First-principles data

1. m-HfO₂, molybdenum interstitial (Moᵢ), net spin 2 μB at charge +4 and 1 μB at charge +3: HSE (remark: the spin is unsure; an unsure charge correction) configuration-coordinate difference ΔQ between the q = +4 and q = +3 equilibrium geometries 1.93 amu^½ Å, maximum ionic displacement between the +4 and +3 charge states 0.08 Å
2. hydroxylated wz-ZnO(0001) with 5.6 OH per nm² in bridging positions, band of the bend of OH bonded to three Zn (mixed with the bend of OH bonded to Mo and Zn; the lower in wavenumber of 2 such; one mode per cell) at the reacting site after the step O-H* + MoO2Cl2 → O-MoO2Cl* + HCl, 1.1 nm² cell: GGA-PBEsol (remark: not checked against measurements; the slab has an unscreened polarization field; the product may have lower forms) IR intensity per cell with the field normal to the surface 1.4 km/mol
3. one Sc atom on free-standing pristine monolayer 1H-NbS2: rev-vdW-DF2 (remark: not checked against measurements) penetration barrier through the sheet from the landing site 3.77 eV
4. gas-phase reaction AlMe2(Me-amd) → AlMe(Me-amd) + Me, Me-amd: N,N'-dimethylacetamidinato: ωB97M(2)//PBE0-D3(BJ) (remark: not checked against measurements) reaction enthalpy for bond cleavage at 298 K 362.1 kJ/mol
5. gaseous Ba(OH)2⁺, doublet, cation of: dihydroxobarium: ωB97X-D3(BJ) Hirshfeld partial charge on barium 1.28 e, Hirshfeld (stockholder) charge on each hydroxo group -0.14 e, unpaired spin population on barium from Hirshfeld analysis -0.01, Hirshfeld spin population on each OH ligand 0.50
6. aqueous [RuF3(OH)2(H2O)]²⁻, octahedral, doublet: ωB97M-V/SMD//B3LYP-D4 with no outer waters HOMO energy level (E_HOMO) -7.674 eV, E(LUMO) (may correspond to a diffuse state) 0.950 eV, solvation energy ΔE_solv in implicit solvent -976.3 kJ/mol, dipole moment about the center of mass 7.32 D
7. amorphous Si₃N₄ with surface densities of 4.3 NH₂ and 4.3 NH per nm², reaction Co(CO)3(NO) → Co(CO)2(NO)* + CO, 1.16 nm² cell, gas at 10 Pa: transition-state theory on rev-vdW-DF2//r²SCAN+rVV10 (remark: this method missed its lab check on sticking probabilities; its edge-sharing tetrahedra may be unusually reactive; one patch of a glass that a learned potential made; the adsorbed and transition states count from slightly different forms of the surface; the slab has a lower form) Arrhenius activation energy of the reaction from the adsorbed state at 250 °C 1.01 eV, log10 of the surface reaction rate constant relative to the adsorbed state, k in s⁻¹, T = 250 °C 3.1
8. dissociation of adsorbed SiI₄ into SiI₃* and I* on Si-terminated C54 TiSi₂(111): rev-vdW-DF2 (remark: this method missed its lab check; the saddle is mainly another motion than the bond's breaking) activation barrier relative to the adsorbed reactant 0.08 eV, transition-state energy referenced to the vapour-phase reactant -0.72 eV
9. isolated La⁰–Hg⁰ atom pair, lowest electronic state found, head-on collision, by centre-of-mass energy: scalar-relativistic MP2 (remark: not checked against measurements) r_min at 1 eV 2.437 Å, r_min at 3 eV 2.211 Å, r_min at 10 eV 1.905 Å, r_min at 30 eV 1.608 Å, r_min at 100 eV 1.296 Å, r_min at 300 eV 1.041 Å
10. gaseous Sr(O2CH)2, name: bis(formato)strontium: r²SCAN-D4//ωB97X-D3(BJ) (remark: not checked against measurements) IP_vert 9.37 eV, adiabatic ionization energy (AIE) including structural rearrangement of the cation 9.37 eV, electron affinity (adiabatic) 0.48 eV, vertical photodetachment energy of the anion 0.74 eV
11. O-deficient site (V_O) with added N close to the a-Al₂O₃/a-In₃GaZn₂O₈ interface, 0.4 Å into the amorphous Al2O3 from interface 1: HSE (remark: one site in one model; a lower structure may be missing; not checked against measurements) E_reaction (passivation, N₂ reservoir) at EF = E_midgap of amorphous In₃GaZn₂O₈, negative for exothermic 4.12 eV, ΔE_pass for NH₃ → passivated defect + 3/2 H₂, EF at midgap of a-In₃GaZn₂O₈ (negative = exothermic) 5.23 eV
12. decomposition of surface-bound CH₃C(CH₂)C(CH₂)CH₂ to surface-bound CH₃C(CH)C(CH₂)CH₂ and hydrogen adatom on Ru(101̄5): harmonic transition-state theory on RPBE//rev-vdW-DF2 log10 of the forward rate constant in s⁻¹ at 200 °C 6.4, log10 of the forward rate constant in s⁻¹ at 300 °C 7.6, log10 of the forward rate constant in s⁻¹ at 400 °C 8.4, log10 kb (s⁻¹ per site, unit coverages) at 300 °C 5.8
13. NF3 adsorbed on fluorinated rutile TiO2(110), with 5.2 terminal F and 5.2 bridging F per nm², coverage 0.87 per nm², intact: r²SCAN+rVV10 (remark: the surface is metastable, as it has a lower form) Q_Bader(adsorbate), net 0.00 e, vacuum energy level shift on adsorption -0.12 eV
14. Hf₃Ni₄Ge₄ [Immm], r2SCAN structure, axes a < b < c: r²SCAN + SOC + Boltzmann transport with a constant relaxation time (remark: the same calculation in r2SCAN missed its lab check on Hall coefficients for a constant mean free path; so anisotropic that a polycrystal's value can lie far from the mean) ordinary Hall coefficient R0 at 295 K in a weak field parallel to a (negative for electron-like carriers) 37.8 ×10⁻¹⁰ m³/C, ordinary RH (B ∥ b, B → 0, 295 K) -0.794 ×10⁻¹⁰ m³/C, low-field ordinary Hall coeff. (295 K, B ∥ c, n-type negative) 48.8 ×10⁻¹⁰ m³/C, direction-averaged initial slope dρ_H/dB of the ordinary Hall resistivity at 295 K (negative if electron-like) 28.6 ×10⁻¹⁰ m³/C
15. an isolated pair of neutral Li and Nb atoms, lowest electronic state found, spin-unrestricted: scalar-relativistic MP2 (remark: unlike r2SCAN's) net number of unpaired electrons at 1.5 Å 0.00, net number of unpaired electrons at 2 Å 4
16. B1 YSe: GGA-PBEsol (remark: the lattice has imaginary phonons at 295 K in one or more functionals) lattice constant a 5.690 Å; vs measured: a = 5.711 Å (NaCl type, 298 K)